Simulation summary

DFT (LDA) predicts that RhPd3 in I4/mmm, #139 has a DOS near EF (about ±0.2 eV) of 2.169 states/eV per atom, an average Fermi velocity of 2.439 10⁵ m/s and a largest atomic spin magnetic moment of 0.000 μB. DFT-PBEsol predicts that RbAu3Te2 in P-3m1, #164 has a min. optical phonon freq. at Γ (imag. as negative) of 18.16 cm^-1, a mean electronic dielectric constant ε∞ of 8.166 and a zero-frequency electronic refractive index (directional average) of 2.858. vdW-DF-cx predicts that Mg6AuGa in I4/mmm, #139 has a DOS near EF (about ±0.2 eV) of 0.329 states/eV per atom. PBEsol+SOC predicts that Hf4AgZnN2 in P-6m2 has a DOS near EF (about ±0.2 eV) of 0.491 states/eV per atom. MACE-MPA-0 (machine-learned potential) gives Ta3NbAs4O4 in P1, #1 (remark: without LO-TO splitting) a highest optical phonon frequency at Γ of 516 cm^-1. HSE12s gives CaCo2O6 in P-31m, #162 (ε = +2.25% along [11-20], all other strain components zero) a net magnetization of 0.44 μB per atom. SG4 gives Cu6In2N in Fm-3m, #225 a cell volume per atom of 13.0 Å3/atom. DFT-PBEsol gives CdCu in P4/mmm a DOS near EF (about ±0.2 eV) of 0.253 states/eV per atom and an average Fermi velocity of 13.75 10⁵ m/s.